Computed values

r²SCAN+U+rVV10 run on (10-10) hexagonal Rb3W2Cl9 surface (space group P63/mmc), outermost layer half a plane of RbCl, subsurface 2 Cl, from the bulk band edges finished: E_vac − E_CBM = 1.8 eV
r²SCAN+U run on Ti2V2O7 (space group P1), random solid solution finished: mean absolute spin magnetic moment within Ti atomic spheres = 0.06 μ_B, mean absolute spin magnetic moment within V atomic spheres = 1.49 μ_B
r2SCAN run on ZrO1.75S0.25 (space group P21/c), random alloy (remark: The cell didn't keep the structure that is given, since its atoms moved up to 1.0 Å from their sites, so its values are those of a distorted form) finished: average volume per atom = 13 Å^3/atom
HSE06 run on (112) tetragonal ordered Hg0.5Zn0.5Te surface (space group P-4m2), outermost layer Te, subsurface HgZn, from the bulk band edges finished: E_vac − E_CBM = 4.3 eV